crystal; symmetry; functional; avg. distance from Ti to its 4 NNs [angstrom]; avg. distance from Ge to its 4 NNs [angstrom]
Ti₂GeO₆; C2, No. 5; r2SCAN meta-GGA; 1.814; 1.748